Task: estimate the r2SCAN result for hexagonal Zr₃Fe₄Al₁₂ (P6₃/mmc) (remark: the magnetic order is undecided).
Answer: maximum local magnetic moment 1.62 μB, magnetization 0.02 T and magnitude of the spin polarisation of the Fermi-level density of states 15 %

Task: estimate the r2SCAN+rVV10 result for tetragonal Zn₃In₆P₈ (I-4m2).
Answer: net magnetic moment μ 0.00 μB/atom

Q: What does r2SCAN+U+rVV10 give for the (010) surface of orthorhombic FeO(NO₃) (Pna2₁)?
A: The surface energy per unit area is 0.16 J/m^2.

Q: What does BEEF-vdW give for Ni9Sb8 (P-6m2) (compare: mixture)?
A: The BEEF-vdW formation energy is -0.184 eV atom⁻¹, the BEEF-vdW ensemble standard deviation of the formation energy is 0.138 eV atom⁻¹, the ensemble uncertainty of the reaction energy for formation from the competing phases is 15 meV atom⁻¹ and the fraction of the ensemble in which it is lower in energy than the mixture of competing phases is 10 %.

Task: estimate the HSE06 result for kesterite Cu₂BeSnSe₄.
Answer: V/N 21.7 Å³ per atom

Q: What does r2SCAN give for the (321) surface of cubic Fe₇Co (Im-3m)?
A: The surface energy per unit area is 2.70 J/m^2.

Q: What does HSE06 give for orthorhombic Cu₂ZnSiSe₄ (copper zinc silicon selenide) (Pmn2₁)?
A: The formation energy of the most stable exchange antisite pair is 0.19 eV.

Q: What does HSE06 give for tetragonal KY₂AuO₅ (P4/mbm)?
A: The calculated minimum direct energy gap is 3.20 eV and the calculated band-gap energy (incl. SOC) is 3.13 eV.

Task: estimate the r2SCAN+rVV10 result for the (001) surface of Y2Bi4O8Te (P4/mmm) (remark: may be polar).
Answer: surface energy per unit area 0.78 J/m^2

Task: estimate the r2SCAN result for orthorhombic Ni₁₁Ir₂₄Sb (Pmmm).
Answer: modulus of elasticity in shear 150 GPa and modulus of elasticity 388 GPa

Task: estimate the r2SCAN+rVV10 result for orthorhombic ordered Sr₀.₇₅Ca₀.₂₅Se (Cmmm).
Answer: crystal density 4.39 g cm⁻³, decomposition energy (negative if stable) 12 meV atom⁻¹ and energy of cohesion 4.71 eV atom⁻¹

Q: What does r2SCAN give for a neutral carbon vacancy defect (Vac_C) in hexagonal UTaC₂ (P6₃/mmc)?
A: The vacancy-induced change in total magnetic moment is 1.44 μB.

Task: estimate the HSE06 result for orthorhombic Ca₅Sn₂As₆ (Pbam).
Answer: calculated band gap 0.53 eV

Task: estimate the HSE06 result for CsLiUSe3 (Cmcm).
Answer: calculated band gap 2.56 eV

Task: estimate the r2SCAN+U result for Ni2Sc2O7 (Fd-3m).
Answer: K0 232 GPa

Q: What does the study of adsorption in the RPA (on RPBE's orbitals and structures) give for the (001) surface of orthorhombic Ca₂NiAu (Amm2) (sites: 2)?
A: The ΔE_RPA(top − best non-top site) for CO is -0.03 eV.